Fm-3m TiN(100) on P212121 BaGeO3(001) was studied in r2SCAN+rVV10 (remark: this method failed a lab check: work of separation), where its interfacial work of separation equals 0.733 J m-2.